When Hf₂Hg [I4/mmm] (r2SCAN lattice parameters and atomic positions) is calculated with r²SCAN+SOC (remark: the lattice has imaginary phonons at 295 K in one or more functionals), the Fermi velocity averaged over the Fermi surface is 4.62 ×10⁵ m/s.
When Rh(CH₂CHCHCH₂)* + O* → Rh* + CH₂CHCHCH₂O* on Rh(211) is calculated with RPBE//rev-vdW-DF2 (remark: this method puts whole depositions too far uphill), the reaction energy with each species adsorbed separately is 0.82 eV.
We ran r²SCAN on r²SCAN+rVV10 geometries on a C atom (bonded to 2 H, O and C; one of 4 alike) of intact adsorbed Si(OEt)4 on clean NiAl(110) (θ = 1.08 nm⁻²) (remark: partly dissociated, with a bond stretched by over 18%) and found that its C Bader charge (ground state) is 0.48 e and its initial-state C 1s CLS range over like atoms (max − min) is 0.35 eV.
We ran r²SCAN+rVV10 on one Cl2 molecule in amorphous Si₃₆F₈O₆₈ representing fluorosilicate glass (SiOF) with 7 at.% F (one amorphous cell, at its Si8O8 ring bottleneck, nearest atom 2.44 Å from the center in the gas-free matrix, minimum penetrant–matrix distance Cl–O 2.84 Å) (remark: not checked against measurements; the glass is a bond-switching model) and found that its permeation energy barrier ΔE_perm (top of the easiest pathway through the glass, with the free gas as zero) is 0.82 eV, its diffusion activation energy E_D (maximum along the most favourable pathway through the glass, measured from the most stable site) is 1.32 eV and its ΔE_ZPE for the barrier to permeation is 0.04 eV.
When F in an interstitial position complexed with Si-site Ge (Fᵢ–Ge_Si) in low quartz (SiO₂) (charge 0, spin 1/2, about C1 symmetry, nucleus: Si with 4 O at 1.60 to 1.63 Å, 2.93 Å from the atom with the most spin) is calculated with HSE06 (remark: HSE06, which gave the structure, may spread the hole too far), the net spin within the atom's Voronoi cell is -0.001 electrons.
When the reaction Al(CH3CH(CH2)CH3)(acac)* → Al(CH3CH(CH2)CH3)* + acac* on Al-terminated RuAl(100) (acac: acetylacetonate) is calculated with harmonic transition-state theory on r²SCAN+rVV10//rev-vdW-DF2 (remark: the same calculation in rev-vdW-DF2 missed its lab check on barriers; DFT didn't follow the whole path), the log10 of the forward rate constant in s⁻¹ at 200 °C is -11.8, the log10 of the forward rate constant in s⁻¹ at 300 °C is -7.1, the log10 of the forward rate constant in s⁻¹ at 400 °C is -3.8 and the base-10 logarithm of the per-site reverse rate constant in s⁻¹ at 300 °C and unit coverages is 12.9.
When gaseous HNEt2 (name: diethylamine) is calculated with r²SCAN-D4//ωB97X-D3(BJ) (remark: this method's mean absolute error is over its lab check's limit), the vertical ionization energy is 8.43 eV.
When a Ga atom (bonded to 5 O; 2.86 Å from the defect) at interstitial H (charge +1; as a hydroxyl; nearest metals Zn at 2.2 Å, In at 2.6 Å, Ga at 2.7 Å, In at 2.8 Å and Ga at 2.9 Å) in amorphous InGaZnO4 is calculated with LAK on r²SCAN geometries (remark: such values missed their lab check; a learned potential made the glass), the ⁷¹Ga quadrupolar coupling constant C_Q is -11.7 MHz.